DFT results

DFT-HSE06 predicts that a Cd vacancy in cadmium telluride (lowest-energy configuration for each charge state) (remark: not checked against measurements) has a diagonal component of the isotropic elastic dipole tensor, P11 = P22 = P33 (charge state -2, EF at VBM, positive for lattice expansion) of -7.1 eV.
DFT-HSE06 gives Mn in an interstitial position in aluminum arsenide (most stable configuration on the diffusion path) (remark: not checked against measurements) a diagonal component of the isotropic elastic dipole tensor, P11 = P22 = P33 (charge state +2, EF at VBM, positive for lattice expansion) of 6.6 eV.
DFT-r2SCAN predicts that Se on Si's site next to interstitial H in diamond cubic Si (space group Fd-3m) (in its lowest form at each charge) has an elastic dipole P at charge 0, with Pij = P δij (positive for expansion of the host) of 5.2 eV.
DFT-r2SCAN predicts that Tc on Ga's site in zinc-blende GaAs (space group F-43m) (in its lowest form at each charge) has an elastic dipole P at charge 0, with Pij = P δij (positive for expansion of the host) of -0.7 eV.